Calculated properties

alpha-Al2O3 (R-3c), Pb on Al's site, net spin 0 μB at charge +1 and 1 μB at charge 0 / HSE (remark: such energies were too low in their lab check) / vertical emission energy for radiative electron capture at charge state +1: 2.37 eV / vertical absorption energy for exciting an electron from the defect at charge 0 to the conduction band: 5.42 eV / vertical emission energy for recombination of a valence band hole with the defect in charge state 0: 2.70 eV / vertical photoionization energy for hole emission from charge state +1: 5.74 eV
ordered Hf0.5Zr0.5O2 (Pc, no. 7), Ag_Hf, N↑ − N↓ equivalent to 1 μB at q = 0 and 0 μB at q = -1 / DD-r2SCAN (remark: such values missed their lab check) / vertical emission energy for radiative electron capture at charge state 0: 3.49 eV / vertical absorption energy for exciting an electron from the defect at charge -1 to the conduction band: 5.81 eV